Calculated properties

[HSE06] CsOH in No. 52: net magnetization = 0.0 Bohr magnetons per atom
[r2SCAN+rVV10] BeCdSi2As4 in I-4: shear elastic modulus = 46 GPa, elastic modulus = 115 GPa
[r2SCAN] LuTa4Re3Os2 in P4/mmm: average volume per atom = 17 Å³ per atom
[r2SCAN] Ti6O11 in C2/m: mass density = 3.80 g/cm3, signed distance to the hull of all other phases (positive above) = 16 meV per atom, cohesion energy = 6.76 eV/atom, electronic density of states at the Fermi level N(EF) = 0.20 per eV per atom [experiment: Ti6O11 (P-1): cohesive energy = 6.5652 eV per atom (0 K)]
[r2SCAN+rVV10] Cd2BeTe3 in Cmc21: average volume per atom = 30 Å³ per atom
[r2SCAN] Sc6N5 in C2/m: calculated electronic band gap = 0.0 eV
[r2SCAN+rVV10] MoWSe2S2 in No. 187: E_form = -0.8 eV/atom
[r2SCAN+rVV10] RbKNa2Bi2Si2O7(CO3)2 in P-1, (001) surface: EA (semi-local DFT) = -0.24 eV, ionization energy (IE) calculated with a semilocal XC functional = 3.61 eV
[r2SCAN] InMg2AgTe4 in No. 111: net magnetization = 0.0 Bohr magnetons per atom
[r2SCAN] CuAl3 in P4/mmm: average volume per atom = 15 Å³ per atom
[r2SCAN+rVV10] BeF2 in No. 8: mass density = 1.68 g/cm3, signed distance to the hull of all other phases (positive above) = 29 meV per atom, cohesion energy = 5.38 eV/atom [experiment: BeF2 (amorphous, vitreous): density = 2 g/cm³; BeF2 (phase not stated): cohesive energy = 359.4 kcal/mol, or 5.195 eV per atom]
[r2SCAN] Au5PtPd14Nb7 in No. 8: compression modulus = 195 GPa
[r2SCAN] Ta2Hg2O7 pyrochlore: mass density = 10.09 g/cm3, signed distance to the hull of all other phases (positive above) = -23 meV per atom, cohesion energy = 5.49 eV/atom
[r2SCAN+rVV10] AlCsSi in No. 129: average volume per atom = 28 Å³ per atom
[r2SCAN+rVV10] Sr20Ag17Au16 in Cm: E_form = -0.5 eV/atom
[r2SCAN] Ni2CuAl3 in Cmmm: shear elastic modulus = 80 GPa, elastic modulus = 205 GPa